DFT results

When monoclinic Pt₃TaSe₈ in P2/m (biaxial ε_∥ = +2.4%, (100) plane) is calculated with PBE+D3(BJ), the unit-cell parameter a is 5.217 angstrom, the lattice constant b is 3.780 angstrom, the unit-cell edge length c is 12.97 angstrom, the calculated density is 9.077 g/cm3, the nearest-neighbor distance averaged over all atoms is 2.547 angstrom and the minimum distance from Se to its nearest neighbors is 2.525 angstrom. When In3P2Sb in I-4m2 is calculated with PBE+D4, the formation energy is -0.12 eV per atom.